Calculated properties

According to PBE0-D3(BJ), the gas-phase reaction Se(NMe2)2 → Se(NMe2) + NMe2 has a d(Se-N) to the leaving ligand in the reactant of 1.828 Å, a summed Wiberg-Mayer bond order to the departing ligand of 0.93, a compliance-based force constant of the bond that breaks of 272 N/m, a QTAIM charge of the leaving ligand in the reactant of -0.37 e and a ΔE$_{elec}$ for dissociation into unrelaxed fragments of 191 kJ/mol.
At the PBE0-D3(BJ) level, the gas-phase reaction SeH(NCO) → SeH + NCO shows a d(Se-N) to the leaving ligand in the reactant of 1.833 Å, a summed Wiberg-Mayer bond order to the departing ligand of 0.87, a compliance-based force constant of the bond that breaks of 291 N/m, a QTAIM charge of the leaving ligand in the reactant of -0.50 e and a ΔE$_{elec}$ for dissociation into unrelaxed fragments of 270 kJ/mol.